When t-phase HfO<sub>2</sub> (P42/nmc) with 6.25% Al (cation-site basis) and 1.56% compensating O vacancies (O-site basis) (in-plane cell vectors of the polar phase's (001) plane scaled by -1% biaxial strain, own orientation of lowest energy, one special quasi-random Hf<sub>30</sub>Al<sub>2</sub>O<sub>63</sub> cell) is calculated with DFT-PBEsol (remark: not checked against measurements; the tetragonal cell is distorted, and is tetragonal only on average), the shortest edge of the pseudocubic cell is 4.948 Å, the middle edge of the pseudocubic cell is 5.081 Å and the longest edge of the pseudocubic cell is 5.167 Å.
We ran DFT-HSE06 on t-phase ZrO<sub>2</sub> (space group P42/nmc) with 3.12 cation% Ca and 3.12 cation% Mo (unstressed, disorder represented by a single Zr<sub>30</sub>CaMoO<sub>64</sub> quasirandom cell) (remark: not checked against measurements) and found that its shortest edge of the pseudocubic cell is 5.085 Å, its middle edge of the pseudocubic cell is 5.093 Å and its longest edge of the pseudocubic cell is 5.209 Å.
When t-phase HfO<sub>2</sub> (P42/nmc) with 6.25% Y (cation-site basis) and 1.56% compensating O vacancies (O-site basis) (unstressed, disorder represented by a single Hf<sub>30</sub>Y<sub>2</sub>O<sub>63</sub> quasirandom cell) is calculated with DFT-r2SCAN (remark: the tetragonal cell has distorted in this method), the shortest edge of the pseudocubic cell is 5.093 Å, the middle edge of the pseudocubic cell is 5.101 Å and the longest edge of the pseudocubic cell is 5.177 Å.
When antipolar orthorhombic Pbca ZrO<sub>2</sub> with a cerium cation fraction of 6.25% (in-plane cell vectors of the polar phase's (111) plane scaled by -3% biaxial strain, own orientation of lowest energy, one special quasi-random Zr<sub>30</sub>Ce<sub>2</sub>O<sub>64</sub> cell) is calculated with r²SCAN+rVV10 (remark: not checked against measurements), the shortest edge of the pseudocubic cell is 5.018 Å, the middle edge of the pseudocubic cell is 5.054 Å and the longest edge of the pseudocubic cell is 5.217 Å.
We ran DFT-r2SCAN on antipolar orthorhombic (Pbca) ZrO2 with Y on 6.25% of the cation sites and compensating vacancies on 1.56% of the O sites, with the dopants filling adjacent cation planes in turn, normal to the polar phase's b axis (supercell of Zr<sub>30</sub>Y<sub>2</sub>O<sub>63</sub>, σ<sub>ij</sub> = 0 for all components) and found that its shortest edge of the pseudocubic cell is 5.063 Å, its middle edge of the pseudocubic cell is 5.125 Å and its longest edge of the pseudocubic cell is 5.282 Å.
We ran DFT-r2SCAN on t-phase Hf<sub>0.75</sub>Zr<sub>0.25</sub>O<sub>2</sub> (P42/nmc) with 6.25% Sr (cation-site basis) and 3.12% compensating O vacancies (O-site basis) (unstressed, disorder represented by a single Hf<sub>23</sub>Zr<sub>7</sub>Sr<sub>2</sub>O<sub>62</sub> quasirandom cell) (remark: not checked against measurements; the tetragonal cell is distorted, and is tetragonal only on average) and found that its shortest edge of the pseudocubic cell is 5.121 Å, its middle edge of the pseudocubic cell is 5.125 Å and its longest edge of the pseudocubic cell is 5.171 Å.
We ran r²SCAN+rVV10 on Cd-doped m-ZrO<sub>2</sub> (P21/c), 3.12 cat% Cd, with 1.56% compensating O vacancies (unstressed, disorder represented by a single Zr<sub>31</sub>CdO<sub>63</sub> quasirandom cell) (remark: not checked against measurements) and found that its shortest edge of the pseudocubic cell is 5.138 Å, its middle edge of the pseudocubic cell is 5.231 Å and its longest edge of the pseudocubic cell is 5.304 Å.
We ran DFT-r2SCAN on Ce-doped monoclinic Hf<sub>0.5</sub>Zr<sub>0.5</sub>O<sub>2</sub> (P21/c) with 6.25% of cation sites substituted (in-plane cell vectors of the polar phase's (111) plane scaled by -1% biaxial strain, own orientation of lowest energy, one special quasi-random Hf<sub>15</sub>Zr<sub>15</sub>Ce<sub>2</sub>O<sub>64</sub> cell) (remark: not checked against measurements; the monoclinic phase is strongly distorted) and found that its shortest edge of the pseudocubic cell is 5.088 Å, its middle edge of the pseudocubic cell is 5.202 Å and its longest edge of the pseudocubic cell is 5.406 Å.
When Er-doped m-ZrO<sub>2</sub> (P21/c), 6.25 cat% Er, with 1.56% compensating O vacancies (in-plane cell vectors of the polar phase's (111) plane scaled by +2% biaxial strain, own orientation of lowest energy, one special quasi-random Zr<sub>30</sub>Er<sub>2</sub>O<sub>63</sub> cell) is calculated with DFT-PBEsol (remark: not checked against measurements), the shortest edge of the pseudocubic cell is 4.987 Å, the middle edge of the pseudocubic cell is 5.139 Å and the longest edge of the pseudocubic cell is 5.337 Å.
When ferroelectric orthorhombic (Pca2_1) HfO<sub>2</sub> with 3.12% uncompensated oxygen vacancies (per O site) (coherent with the polar phase's (111) plane at -2% biaxial strain, in its own energetically preferred orientation, Hf<sub>32</sub>O<sub>62</sub> simulation cell) is calculated with DFT-r2SCAN (remark: not checked against measurements), the shortest edge of the pseudocubic cell is 4.993 Å, the middle edge of the pseudocubic cell is 5.004 Å and the longest edge of the pseudocubic cell is 5.195 Å.
When polar orthorhombic HfO<sub>2</sub> (space group 29) with cation-site Mg at 3.12% and compensating O vacancies on 1.56% of the O sublattice (in-plane cell vectors of the polar phase's (111) plane scaled by -1% biaxial strain, own orientation of lowest energy, one special quasi-random Hf<sub>31</sub>MgO<sub>63</sub> cell) is calculated with DFT-r2SCAN (remark: not checked against measurements), the shortest edge of the pseudocubic cell is 5.016 Å, the middle edge of the pseudocubic cell is 5.052 Å and the longest edge of the pseudocubic cell is 5.217 Å.
We ran DFT (LDA) on t-phase HfO<sub>2</sub> (P42/nmc) with 3.12% Be (cation-site basis) and 1.56% compensating O vacancies (O-site basis) (in-plane cell vectors of the polar phase's (111) plane scaled by +2% biaxial strain, own orientation of lowest energy, one special quasi-random Hf<sub>31</sub>BeO<sub>63</sub> cell) (remark: not checked against measurements; the tetragonal cell is distorted, and is tetragonal only on average) and found that its shortest edge of the pseudocubic cell is 5.013 Å, its middle edge of the pseudocubic cell is 5.064 Å and its longest edge of the pseudocubic cell is 5.123 Å.
We ran DFT-r2SCAN on Ba-doped m-HfO<sub>2</sub> (P21/c), 9.38 cat% Ba, with 4.69% compensating O vacancies (unstressed, disorder represented by a single Hf<sub>29</sub>Ba<sub>3</sub>O<sub>61</sub> quasirandom cell) (remark: not checked against measurements) and found that its shortest edge of the pseudocubic cell is 5.138 Å, its middle edge of the pseudocubic cell is 5.233 Å and its longest edge of the pseudocubic cell is 5.356 Å.
When tin-doped HfO<sub>2</sub> in the non-polar orthorhombic Pbcn structure, with Sn on 6.25% of cation sites and uncompensated V_O on 1.56% of O sites (unstressed, disorder represented by a single Hf<sub>30</sub>Sn<sub>2</sub>O<sub>63</sub> quasirandom cell) is calculated with DFT-r2SCAN (remark: not checked against measurements), the shortest edge of the pseudocubic cell is 4.902 Å, the middle edge of the pseudocubic cell is 5.220 Å and the longest edge of the pseudocubic cell is 5.733 Å.
When antipolar orthorhombic (Pbca) HfO2 with La on 18.8% of the cation sites and compensating vacancies on 4.69% of the O sites (stress-free, one quasi-random Hf26La6O61 cell) is calculated with r²SCAN+rVV10 (remark: not checked against measurements; the antipolar phase is strongly distorted), the shortest edge of the pseudocubic cell is 5.118 Å, the middle edge of the pseudocubic cell is 5.160 Å and the longest edge of the pseudocubic cell is 5.294 Å.
We ran r²SCAN+rVV10 on t-phase Hf<sub>0.5</sub>Zr<sub>0.5</sub>O<sub>2</sub> (P42/nmc) with 6.25% Ca (cation-site basis) and 3.12% compensating O vacancies (O-site basis) (in-plane cell vectors of the polar phase's (111) plane scaled by 0% biaxial strain, own orientation of lowest energy, one special quasi-random Hf<sub>15</sub>Zr<sub>15</sub>Ca<sub>2</sub>O<sub>62</sub> cell) (remark: not checked against measurements; the tetragonal cell is distorted, and is tetragonal only on average) and found that its shortest edge of the pseudocubic cell is 5.093 Å, its middle edge of the pseudocubic cell is 5.104 Å and its longest edge of the pseudocubic cell is 5.180 Å.
When monoclinic (P21/c) Hf0.5Zr0.5O2 with Er on 18.8% of the cation sites and compensating vacancies on 4.69% of the O sites (stress-free, one quasi-random Hf13Zr13Er6O61 cell) is calculated with DFT-r2SCAN (remark: not checked against measurements), the shortest edge of the pseudocubic cell is 5.199 Å, the middle edge of the pseudocubic cell is 5.223 Å and the longest edge of the pseudocubic cell is 5.347 Å.
When tetragonal-phase Hf<sub>0.25</sub>Zr<sub>0.75</sub>O<sub>2</sub> with space group P42/nmc (unstressed, disorder represented by a single Zr<sub>24</sub>Hf<sub>8</sub>O<sub>64</sub> quasirandom cell) is calculated with r²SCAN+rVV10, the shortest edge of the pseudocubic cell is 5.073 Å, the middle edge of the pseudocubic cell is 5.073 Å and the longest edge of the pseudocubic cell is 5.195 Å.
When polar orthorhombic (Pca21) ZrO2 with Gd on 6.25% of the cation sites and compensating vacancies on 1.56% of the O sites (clamped to the polar phase's (111) plane at 0% biaxial strain, in its own lowest orientation, one quasi-random Zr30Gd2O63 cell) is calculated with DFT-r2SCAN (remark: not checked against measurements), the shortest edge of the pseudocubic cell is 5.107 Å, the middle edge of the pseudocubic cell is 5.141 Å and the longest edge of the pseudocubic cell is 5.290 Å.
We ran DFT (LDA) on antipolar orthorhombic (Pbca) Hf<sub>0.5</sub>Zr<sub>0.5</sub>O<sub>2</sub> doped with 6.25 cat.% Y, charge-compensated by oxygen vacancies on 1.56% of the O sites (in-plane cell vectors of the polar phase's (001) plane scaled by 0% biaxial strain, own orientation of lowest energy, one special quasi-random Hf<sub>15</sub>Zr<sub>15</sub>Y<sub>2</sub>O<sub>63</sub> cell) (remark: not checked against measurements) and found that its shortest edge of the pseudocubic cell is 5.012 Å, its middle edge of the pseudocubic cell is 5.032 Å and its longest edge of the pseudocubic cell is 5.207 Å.
When antipolar orthorhombic (Pbca) Hf0.5Zr0.5O2 with Zn on 9.38% of the cation sites and compensating vacancies on 4.69% of the O sites (stress-free, one quasi-random Zr15Hf14Zn3O61 cell) is calculated with DFT (LDA) (remark: not checked against measurements), the shortest edge of the pseudocubic cell is 4.996 Å, the middle edge of the pseudocubic cell is 5.057 Å and the longest edge of the pseudocubic cell is 5.122 Å.
We ran DFT-PBEsol on t-phase Hf<sub>0.5</sub>Zr<sub>0.5</sub>O<sub>2</sub> (P42/nmc) with 6.25% Ho (cation-site basis) and 1.56% compensating O vacancies (O-site basis) (unstressed, disorder represented by a single Hf<sub>15</sub>Zr<sub>15</sub>Ho<sub>2</sub>O<sub>63</sub> quasirandom cell) (remark: not checked against measurements) and found that its shortest edge of the pseudocubic cell is 5.072 Å, its middle edge of the pseudocubic cell is 5.081 Å and its longest edge of the pseudocubic cell is 5.153 Å.
When Yb-doped m-Hf<sub>0.5</sub>Zr<sub>0.5</sub>O<sub>2</sub> (P21/c), 18.8 cat% Yb, with 4.69% compensating O vacancies (unstressed, disorder represented by a single Hf<sub>13</sub>Zr<sub>13</sub>Yb<sub>6</sub>O<sub>61</sub> quasirandom cell) is calculated with r²SCAN+rVV10 (remark: not checked against measurements; the monoclinic phase is strongly distorted), the shortest edge of the pseudocubic cell is 5.179 Å, the middle edge of the pseudocubic cell is 5.186 Å and the longest edge of the pseudocubic cell is 5.320 Å.
We ran DFT-r2SCAN on t-phase ZrO<sub>2</sub> (P42/nmc) with 6.25% Sm (cation-site basis) and 1.56% compensating O vacancies (O-site basis) (unstressed, disorder represented by a single Zr<sub>30</sub>Sm<sub>2</sub>O<sub>63</sub> quasirandom cell) (remark: not checked against measurements) and found that its shortest edge of the pseudocubic cell is 5.117 Å, its middle edge of the pseudocubic cell is 5.126 Å and its longest edge of the pseudocubic cell is 5.216 Å.
When Si-doped monoclinic ZrO<sub>2</sub> (P21/c) with 6.25% of cation sites substituted (in-plane cell vectors of the polar phase's (111) plane scaled by 0% biaxial strain, own orientation of lowest energy, one special quasi-random Zr<sub>30</sub>Si<sub>2</sub>O<sub>64</sub> cell) is calculated with DFT-r2SCAN (remark: not checked against measurements; the monoclinic phase is strongly distorted), the shortest edge of the pseudocubic cell is 5.068 Å, the middle edge of the pseudocubic cell is 5.238 Å and the longest edge of the pseudocubic cell is 5.445 Å.
When m-Hf<sub>0.5</sub>Zr<sub>0.5</sub>O<sub>2</sub> (P21/c) (in-plane cell vectors of the polar phase's (011) plane scaled by +1% biaxial strain, own orientation of lowest energy, one special quasi-random Hf<sub>16</sub>Zr<sub>16</sub>O<sub>64</sub> cell) is calculated with DFT (LDA) (remark: not checked against measurements), the shortest edge of the pseudocubic cell is 4.934 Å, the middle edge of the pseudocubic cell is 5.203 Å and the longest edge of the pseudocubic cell is 5.250 Å.
We ran DFT (LDA) on m-ZrO<sub>2</sub> (P21/c) (on a (111) polar-phase template at +2% epitaxial strain, each phase in its own minimum-energy orientation) (remark: not checked against measurements) and found that its shortest edge of the pseudocubic cell is 4.921 Å, its middle edge of the pseudocubic cell is 5.071 Å and its longest edge of the pseudocubic cell is 5.300 Å.
We ran r²SCAN+rVV10 on Hf<sub>0.5</sub>Zr<sub>0.5</sub>O<sub>2</sub>:Ga,F (antipolar Pbca, Ga = 3.12% of cations, F = 1.56% of anions) (unstressed, disorder represented by a single Zr<sub>16</sub>Hf<sub>15</sub>GaO<sub>63</sub>F quasirandom cell) (remark: not checked against measurements) and found that its shortest edge of the pseudocubic cell is 5.007 Å, its middle edge of the pseudocubic cell is 5.061 Å and its longest edge of the pseudocubic cell is 5.236 Å.
We ran DFT-r2SCAN on antipolar orthorhombic Pbca Hf<sub>0.5</sub>Zr<sub>0.5</sub>O<sub>2</sub> with cation fractions of 12.5% gallium and 12.5% tantalum (unstressed, disorder represented by a single Hf<sub>12</sub>Zr<sub>12</sub>Ga<sub>4</sub>Ta<sub>4</sub>O<sub>64</sub> quasirandom cell) (remark: not checked against measurements) and found that its shortest edge of the pseudocubic cell is 4.975 Å, its middle edge of the pseudocubic cell is 5.043 Å and its longest edge of the pseudocubic cell is 5.196 Å.
When monoclinic (P21/c) HfO<sub>2</sub> with Gd on 6.25% and Sc on 6.25% of cation sites and compensating vacancies on 3.12% of O sites (unstressed, disorder represented by a single Hf<sub>28</sub>Gd<sub>2</sub>Sc<sub>2</sub>O<sub>62</sub> quasirandom cell) is calculated with DFT-PBEsol (remark: not checked against measurements), the shortest edge of the pseudocubic cell is 5.139 Å, the middle edge of the pseudocubic cell is 5.177 Å and the longest edge of the pseudocubic cell is 5.288 Å.
We ran DFT-HSE06 on m-phase ZrO<sub>2</sub> (P21/c), Ta dopant at 12.5% of cation sites, compensating cation vacancies at 3.12% of cation sites (unstressed, disorder represented by a single Zr<sub>27</sub>Ta<sub>4</sub>O<sub>64</sub> quasirandom cell) (remark: not checked against measurements) and found that its shortest edge of the pseudocubic cell is 5.132 Å, its middle edge of the pseudocubic cell is 5.183 Å and its longest edge of the pseudocubic cell is 5.300 Å.
When t-phase Hf<sub>0.5</sub>Zr<sub>0.5</sub>O<sub>2</sub> (P42/nmc) with 6.25% Ba (cation-site basis) and 3.12% compensating O vacancies (O-site basis) (in-plane cell vectors of the polar phase's (111) plane scaled by -2% biaxial strain, own orientation of lowest energy, one special quasi-random Hf<sub>15</sub>Zr<sub>15</sub>Ba<sub>2</sub>O<sub>62</sub> cell) is calculated with DFT-r2SCAN (remark: not checked against measurements; the tetragonal cell is distorted, and is tetragonal only on average), the shortest edge of the pseudocubic cell is 5.121 Å, the middle edge of the pseudocubic cell is 5.132 Å and the longest edge of the pseudocubic cell is 5.225 Å.